revPBE run on Ge2SSe3 (C2, monoclinic), -1% equibiaxial strain in (100) finished: strain energy E_s = 0.560 meV atom⁻¹, mean in-plane stress (negative in compression) = -0.153 GPa
SevenNet-0 (machine-learned potential) run on NiSi (Pmmn), +3.6% biaxial strain in the (010) plane, other dimensions held (remark: doubtful: it relaxed to a cell whose proportions differ from the given one's by over 8%) finished: strain energy E_s = 34.31 meV atom⁻¹, mean in-plane stress (negative in compression) = 11.95 GPa
PET-OMat-S (machine-learned potential) run on Co2Ag2Al3 (Cm, monoclinic), +1% [001] uniaxial strain finished: strain energy E_s = 0.434 meV atom⁻¹, uniaxial stress (tension positive) = 0.919 GPa
DFT-PBE run on aurous bromide (AuBr), two-dimensional (2D) nanosheet, biaxial strain ε_∥ = -1% finished: strain energy E_s = 0.510 meV atom⁻¹, average in-plane stress (tensile positive) = -0.152 N/m
DFT (r2SCAN) run on PbSnO2, sheet, +0.75% uniaxial strain along a shortest lattice vector finished: strain energy E_s = 0.016 meV atom⁻¹, uniaxial stress (tension positive) = 0.017 N/m
DFT-PBE run on HfZrTi2O8 (I-4, tetragonal), +0.5% equibiaxial strain in (001) finished: strain energy E_s = 0.645 meV atom⁻¹, mean in-plane stress (negative in compression) = 2.188 GPa
optB88-vdW run on PbSiP2 (R3m, rhombohedral), +0.8% equibiaxial strain in (0001) finished: strain energy E_s = 1.239 meV atom⁻¹, mean in-plane stress (negative in compression) = 0.893 GPa
MACE-MPA-0+D3(BJ) (machine-learned potential) run on MgCd2Zn3O6 (Cm, monoclinic), +3.6% equibiaxial strain in (100) finished: strain energy E_s = 13.01 meV atom⁻¹, mean in-plane stress (negative in compression) = 4.420 GPa
DFT-PBEsol run on titanium(IV) oxide (TiO2) (P3221, trigonal), +1.6% [1-100] uniaxial strain finished: strain energy E_s = 0.702 meV atom⁻¹, uniaxial stress (tension positive) = 0.801 GPa
PET-OMAD-S (machine-learned potential) run on GeTaVS6, two-dimensional (2D) nanosheet, uniaxial strain of +6% in the sheet plane, transverse to the shortest primitive vector finished: strain energy E_s = 12.64 meV atom⁻¹, uniaxial stress (tension positive) = 2.987 N/m
PBE+D3 run on Cd2SeTe (P3m1, trigonal), +1.5% equibiaxial strain in (0001) finished: strain energy E_s = 2.674 meV atom⁻¹, mean in-plane stress (negative in compression) = 1.024 GPa
PET-OMat-S (machine-learned potential) run on quartz (silicon(IV) oxide) (P3221, trigonal), (0001) plane strained biaxially by -1.5%, remaining dimensions unchanged finished: strain energy E_s = 1.910 meV atom⁻¹, mean in-plane stress (negative in compression) = -1.574 GPa
SevenNet-0 (machine-learned potential) run on MgZnO2 (Cm, monoclinic), +2.4% uniaxial deformation along [010], cell otherwise fixed finished: strain energy E_s = 4.313 meV atom⁻¹, uniaxial stress (tension positive) = 4.599 GPa
PET-OMat-S (machine-learned potential) run on ZrVC2 (P4/mmm, tetragonal), +3% equibiaxial strain in (001) finished: strain energy E_s = 30.97 meV atom⁻¹, mean in-plane stress (negative in compression) = 13.82 GPa
MACE-MPA-0 (machine-learned potential) run on Mg4Zn3O7 (R-3m, rhombohedral), +2.4% equibiaxial strain in (0001) finished: strain energy E_s = 11.68 meV atom⁻¹, mean in-plane stress (negative in compression) = 7.583 GPa
DFT-PBE run on Ag3AuIn4N4I4 (C2, monoclinic), +2.4% uniaxial deformation along [010], cell otherwise fixed finished: strain energy E_s = 2.449 meV atom⁻¹, uniaxial stress (tension positive) = 1.368 GPa
DFT-PBEsol run on Ge3N4 (P31c), +1% biaxial strain in the (0001) plane finished: strain energy E_s = 2.740 meV atom⁻¹, mean in-plane stress (negative in compression) = 3.599 GPa
PET-OMat-S (machine-learned potential) run on MnInAl (Fmmm, orthorhombic), -0.8% equibiaxial strain in (010) finished: strain energy E_s = 1.683 meV atom⁻¹, mean in-plane stress (negative in compression) = -1.830 GPa
DFT-PBEsol run on In4AlP2Sb3 (Imm2, orthorhombic), (001) plane strained biaxially by +1%, remaining dimensions unchanged finished: strain energy E_s = 2.112 meV atom⁻¹, mean in-plane stress (negative in compression) = 1.136 GPa
PET-OMat-S+D3(BJ) (machine-learned potential) run on Bi2Te2Se (R3m, rhombohedral), -0.8% [1-100] uniaxial strain finished: strain energy E_s = 0.229 meV atom⁻¹, uniaxial stress (tension positive) = -0.287 GPa
MACE-MPA-0 (machine-learned potential) run on BiSbGa2Te6, two-dimensional (2D) nanosheet, biaxial strain ε_∥ = +6% finished: strain energy E_s = 33.65 meV atom⁻¹, average in-plane stress (tensile positive) = 2.505 N/m
PET-OMat-S (machine-learned potential) run on Zr3Cu (Pm-3m, cubic), -1.5% uniaxial deformation along [111], cell otherwise fixed finished: strain energy E_s = 1.769 meV atom⁻¹, uniaxial stress (tension positive) = -1.959 GPa
MACE-MPA-0 (machine-learned potential) run on W3Re (Immm, orthorhombic), +3% [001] uniaxial strain finished: strain energy E_s = 15.86 meV atom⁻¹, uniaxial stress (tension positive) = 10.51 GPa
DFT-PBE run on ScInN2 (P3m1, trigonal), -2% equibiaxial strain in (0001) finished: strain energy E_s = 8.742 meV atom⁻¹, mean in-plane stress (negative in compression) = -4.682 GPa
PET-OMAD-S (machine-learned potential) run on SnSSe, two-dimensional (2D) nanosheet, biaxial strain ε_∥ = +2% finished: strain energy E_s = 7.753 meV atom⁻¹, average in-plane stress (tensile positive) = 1.481 N/m
DFT-PBEsol run on GeBi2S2Te2, two-dimensional (2D) nanosheet, uniaxial strain of +1.6% in the sheet plane, transverse to the shortest primitive vector finished: strain energy E_s = 1.191 meV atom⁻¹, uniaxial stress (tension positive) = 1.134 N/m
SevenNet-l3i5 (machine-learned potential) run on PrAu2Al2 (P4/nmm, tetragonal), (110) plane strained biaxially by +1.5%, remaining dimensions unchanged finished: strain energy E_s = 5.793 meV atom⁻¹, mean in-plane stress (negative in compression) = 2.866 GPa
rev-vdW-DF2 run on SnGe3Te4 (Pm, monoclinic), +1% equibiaxial strain in (001) finished: strain energy E_s = 1.188 meV atom⁻¹, mean in-plane stress (negative in compression) = 0.757 GPa
PET-OMat-S (machine-learned potential) run on InGa6AlN8 (Pm, monoclinic), +1% equibiaxial strain in (010) finished: strain energy E_s = 2.562 meV atom⁻¹, mean in-plane stress (negative in compression) = 3.393 GPa
DFT-PBEsol run on zirconium disulphide (ZrS2), two-dimensional (2D) nanosheet, uniaxial strain of +2.4% in the sheet plane, transverse to the shortest primitive vector finished: strain energy E_s = 4.923 meV atom⁻¹, uniaxial stress (tension positive) = 1.751 N/m
SevenNet-0 (machine-learned potential) run on TiMo3CN3 (P3m1, trigonal), -0.75% equibiaxial strain in (11-20) finished: strain energy E_s = 1.957 meV atom⁻¹, mean in-plane stress (negative in compression) = -4.021 GPa
PET-OMat-S (machine-learned potential) run on sodium metaniobate (NaNbO3) (Amm2, orthorhombic), -2% [010] uniaxial strain finished: strain energy E_s = 2.735 meV atom⁻¹, uniaxial stress (tension positive) = -3.343 GPa